Q: What does ωB97M-V//ωB97X-D3(BJ) give for the gas-phase proton-transfer reaction SiCl4 + N2H4 → SiCl3NHNH2 + HCl?
A: The enthalpy of reaction at 298 K is 10.4 kJ mol⁻¹, the Δ_rG(100 °C, 1 bar) is 9.0 kJ mol⁻¹, the Δ_rG(200 °C, 1 bar) is 8.8 kJ mol⁻¹, the Δ_rG(300 °C, 1 bar) is 8.4 kJ mol⁻¹ and the Δ_rG(400 °C, 1 bar) is 7.9 kJ mol⁻¹.